First-principles data

gaseous TeOCl, name: chlorooxotellurium | B2GP-PLYP-D3(BJ)//ωB97X-D3(BJ) (remark: not checked against measurements; a ground state's spin is unsure) | vertical electron detachment energy of the anion 2.37 eV
gaseous VCl3(NMe2), name: trichloro(dimethylamido)vanadium | B2GP-PLYP-D3(BJ)//ωB97X-D3(BJ) (remark: not checked against measurements) | vertical electron detachment energy of the anion 3.84 eV
gaseous Co(allyl)(CO)3, name: (allyl)tricarbonylcobalt | PBE0-D3(BJ)//ωB97X-D3(BJ) (remark: not checked against measurements) | vertical photodetachment energy of the anion in its rearranged form 2.08 eV
gaseous SiH2(NMe3), name: dihydrido(trimethylamine)silicon | B2GP-PLYP-D3(BJ)//ωB97X-D3(BJ) (remark: not checked against measurements; the ion is at best metastable) | vertical detachment energy of the anion (weakly bound fragments) 1.15 eV
gaseous Re(OH)2, name: dihydroxorhenium | PBE0-D3(BJ)//ωB97X-D3(BJ) (remark: not checked against measurements) | vertical electron detachment energy of the anion 1.43 eV
gaseous Fe(iPr-amd), name: (N,N'-diisopropylacetamidinato)iron | r²SCAN-D4//ωB97X-D3(BJ) (remark: not checked against measurements) | vertical electron detachment energy of the anion 0.69 eV
gaseous Ru(acac)(CO), name: (acetylacetonato)(carbonyl)ruthenium | PBE0-D3(BJ)//ωB97X-D3(BJ) (remark: not checked against measurements; a ground state's spin is unsure; not a one-electron transition, so may not be a spectrum's first strong band) | vertical electron detachment energy of the anion 1.77 eV
gaseous Re(O)H, name: hydridooxorhenium | CCSD(T)//ωB97X-D3(BJ) (remark: not checked against measurements) | vertical electron detachment energy of the anion 1.66 eV
gaseous PdCpF, name: (cyclopentadienyl)fluoropalladium | ωB97M-V//ωB97X-D3(BJ) (remark: not checked against measurements) | vertical electron detachment energy of the anion 2.66 eV
gaseous SiF3(OEt), name: ethoxytrifluorosilane | CCSD(T)//ωB97X-D3(BJ) (remark: not checked against measurements; the ion is at best metastable) | vertical electron detachment energy of the anion 1.67 eV
gaseous CH2FCl, name: chlorofluoromethane | PBE0-D3(BJ)//ωB97X-D3(BJ) (remark: not checked against measurements; not a one-electron transition, so may not be a spectrum's first strong band) | vertical detachment energy of the anion (weakly bound fragments) 3.70 eV
gaseous VS2, name: vanadium disulfide | B2GP-PLYP-D3(BJ)//ωB97X-D3(BJ) (remark: not checked against measurements; spin-contaminated; not a one-electron transition, so may not be a spectrum's first strong band) | vertical electron detachment energy of the anion 3.13 eV